{"formula": "CaMgSn₂N₄", "sg": "R3̄m", "xc": "r2SCAN+rVV10", "shear modulus [GPa]": 118, "Young's modulus [GPa]": 288}